First-principles data

Q: What does transition-state theory on r2SCAN+rVV10 give for the etch step (*O)4Si + H2O(g) → (*O)3Si(OH) + *OH (H2O breaking the Si-O back bond) on bare α-quartz SiO2(0001), closed by siloxane bridges (1.44 nm² cell) (remark: this method missed its lab check on barriers; a higher saddle may lie on the way)?
A: The log₁₀ of the barrier-crossing rate (s⁻¹ per free site) from the gas phase at 25 °C and 1 Torr is -36.1, the log₁₀ of the barrier-crossing rate (s⁻¹ per free site) from the gas phase at 250 °C and 1 Torr is -20.0, the log₁₀ of the barrier-crossing rate (s⁻¹ per free site) from the gas phase at 600 °C and 1 Torr is -11.4, the log10 of the elementary-step rate constant in s⁻¹ from the adsorbed state at T = 25 °C is -30.7 and the log10 of the elementary-step rate constant in s⁻¹ from the adsorbed state at T = 250 °C is -13.6.

Q: What does r2SCAN give for an O atom (bonded to 1 In, 1 Ga and 2 Zn; 3.93 Å from the defect) at an O vacancy holding one H (charge -1; as H on metal; the missing O was bonded to 3 In and 1 Zn; nearest metals In at 2.1 Å, Zn at 2.3 Å, In at 2.5 Å, In at 2.8 Å and Ga at 3.0 Å) in amorphous InGaZnO4 (remark: such values missed their lab check; a learned potential made the glass; it may ionize in a larger cell; metals trap two of the electrons, and in HSE06 such forms are almost never as stable as charge +1; includes a lasting rearrangement of the glass)?
A: The ¹⁷O quadrupolar coupling constant C_Q is -2.31 MHz and the electric field gradient asymmetry parameter is 0.46.

Q: What does PBE0-D3(BJ)//ωB97X-D3(BJ) give for gas-phase W(CO)$_{5}$ fragmentation yielding W(CO)$_{4}$ and CO (remark: not checked against measurements)?
A: The 0 K bond dissociation energy is 2.02 eV.

Task: estimate the r2SCAN result for an O atom (of a hydroxyl; neighbours In at 2.14 Å (which has 5 O), Zn at 2.46 Å (5 O), In at 2.48 Å (6 O), In at 2.52 Å (6 O); H at 1.012 Å; 1.01 Å from the defect) at interstitial H (charge -1; as a hydroxyl; nearest metals In at 2.6 Å, In at 2.7 Å, In at 2.8 Å, In at 2.9 Å and In at 2.9 Å) in amorphous indium zinc oxide with an atomic In:Zn ratio of 5:1 (remark: not checked against measurements; a learned potential made the glass; it may ionize in a larger cell; metals trap two of the electrons, and in HSE06 such forms are almost never as stable as charge +1; includes a lasting rearrangement of the glass; without the cell's charged background, about 0.2 eV higher per unit of positive charge; with the core hole its sign may differ).
Answer: initial-state O 1s core-level shift (CLS) from the mean O binding energy in the defect-free film 0.95 eV and initial-state O 1s core-level shift (CLS) from the same atom's binding energy in the pristine structure 0.76 eV

Q: What does PBEsol + Boltzmann transport with a constant mean free path give for Co2Al9 (P21/c) (r2SCAN structure, axes a < b < c) (remark: not checked against measurements)?
A: The transverse orbital magnetoresistance Δρ/ρ at Bλ = 100 T nm (averaged over three axes) is 3.3 %, the transverse orbital magnetoresistance Δρ/ρ at Bλ = 1000 T nm (averaged over three axes) is 70 %, the ordinary (orbital) longitudinal magnetoresistance averaged over three axes at a field–mean-free-path product of 100 T nm is 1.8 % and the ordinary (orbital) longitudinal magnetoresistance averaged over three axes at a field–mean-free-path product of 1000 T nm is 32 %.

Q: What does PBE0-D3(BJ)//ωB97X-D3(BJ) give for the gas-phase ligand exchange RuCp2 + AlCl3 → RuCpCl + AlCpCl2 (remark: not checked against measurements)?
A: The ΔH of reaction at 298 K is 239.1 kJ/mol.

Q: What does scalar-relativistic PBE0 give for an isolated pair of neutral Rb and Ba atoms (lowest electronic state found, head-on collision, by centre-of-mass energy) (remark: not checked against measurements)?
A: The r$_{min}$(E = 1 eV) is 2.943 Å, the r$_{min}$(E = 3 eV) is 2.460 Å, the r$_{min}$(E = 10 eV) is 2.028 Å, the r$_{min}$(E = 30 eV) is 1.660 Å, the r$_{min}$(E = 100 eV) is 1.287 Å and the r$_{min}$(E = 300 eV) is 0.971 Å.

Q: What does r2SCAN on r2SCAN+rVV10 geometries give for an Al atom (bonded to O and 2 C, and to O of the surface) of intact adsorbed AlMe2(OiPr) on hydroxylated α-Al$_{2}$O$_{3}$(0001) surface with 15.3 bridging OH groups per nm² (coverage 0.73 per nm²)?
A: The ground-state q$_{Bader}$(Al) is 2.37 e, the Bader charge on core-ionised Al, counting the hole's positive charge is 2.59 e and the Bader electrons gained by the adsorbate upon core-hole creation (overestimates the charge transfer) is 0.16.

Q: What does harmonic transition-state theory on r2SCAN+rVV10//rev-vdW-DF2 give for the reaction Ru(C2H5)Cp(CO)2* → Ru(C2H5)Cp(CO)* + CO* on Ru(0001) (remark: the same calculation in rev-vdW-DF2 missed its lab check on barriers)?
A: The lg(k$_{fwd}$/s⁻¹) at 200 °C is 12.1, the lg(k$_{fwd}$/s⁻¹) at 300 °C is 12.3, the lg(k$_{fwd}$/s⁻¹) at 400 °C is 12.5, the log10 of the reverse rate constant in s⁻¹ at 300 °C, per site at unit coverages is 5.0 and the log10 of the probability of reaction per surface impingement from the gas at 300 °C is 0.0.

Q: What does harmonic transition-state theory on rev-vdW-DF2 give for the reaction Zn(C2H5)2* → Zn(C2H5)* + C2H5* on Co(0001) (remark: this method missed its lab check on barriers; it probably has a faster way to split; no saddle, as the path falls straight to the products; a reactant or product has no intact minimum)?
A: The log10 of the reverse rate constant in s⁻¹ at 300 °C, per site at unit coverages is 6.0.

Task: estimate the HSE06 on r2SCAN geometries result for an In atom (bonded to 6 O; 3.03 Å from the defect) at interstitial H (charge +1; as a hydroxyl; nearest metals Zn at 2.4 Å, In at 2.4 Å, In at 2.7 Å, In at 2.8 Å and In at 3.0 Å) in amorphous oxide with a metal composition of In:Ga:Zn = 4:2:3 (remark: such values missed their lab check, which had only other elements; a learned potential made the glass; the sign means little, as η is near 1).
Answer: C_Q(¹¹⁵In) -144 MHz

Q: What does LAK on r2SCAN geometries give for an H atom (neighbours Zn at 1.60 Å (which has 3 O), Zn at 1.82 Å (4 O); nearest O at 2.67 and 2.81 Å) at an O vacancy holding one H (charge +1; as H on metal; the missing O was bonded to 2 In and 2 Zn; nearest metals Zn at 1.8 Å, Zn at 2.3 Å, In at 2.5 Å, In at 2.6 Å and Zn at 2.8 Å) in amorphous indium zinc oxide with an atomic In:Zn ratio of 1:3 (remark: such values missed their lab check, which had only other elements; a learned potential made the glass)?
A: The ²H C_Q is 0.046 MHz and the electric field gradient asymmetry parameter is 0.78.